DFT (r2SCAN) predicts that the (010) surface of PdIn2 (space group I4/mmm) (9.1 Å film) has a surface energy of 0.71 J/m2.
DFT-PBEsol predicts that antifluorite Rb2Se(111) surface (thickness t = 9.2 Å) has a mean distance to the nearest neighbour of 3.438 Å, a distance between the film's outermost nuclei of 6.867 Å and a shortest distance between two atoms of 3.432 Å.
DFT-PBEsol gives SrMgInAg (space group I4/mmm, no. 139) an energy of formation of -0.21 eV/atom.
DFT-PBEsol gives a film with its surfaces parallel to the (10-10) planes of TaW2 (approximately 8 Å thick, {211} in cubic notation, with molybdenum replacing the outermost tungsten) a density of states within about 0.2 eV of the Fermi level of 0.934 states/eV per atom.